Simulation summary

TiRhIrAl (#216) was studied in DFT (r2SCAN), where its position of the reflectivity dip equals 460 nm and its reflectance R(λ_dip) equals 41 %.